Simulation summary

KO8S2Sc in C2/m | r2SCAN meta-GGA | nearest-neighbour S–O distance: 1.45 Å | nearest-neighbour Sc–O distance: 2.05 Å | nearest-neighbour K–O distance: 2.87 Å